With HSE06-D3(BJ) on r2SCAN+rVV10 geometries, we obtain for one N2 molecule on free-standing monolayer 1H-MoS2 with a vacancy of one Mo and three of its S neighbours (cut from the upper face) (remark: r2SCAN+rVV10 missed its lab check on the few such cases measured; the defect has reconstructed, with an atom moved to another site; one such state, which may not be the lowest) a ΔE_chem vs free gas of -0.065 eV.